At the r2SCAN+rVV10 level, SiMe3Cl adsorbed on Si(111), with one F on each top Si atom (coverage 0.87 per nm², intact) (remark: an idealized termination) shows a shortest adsorbate-surface Cl(ads)···F(surf) contact (non-bonded) of 3.22 Å.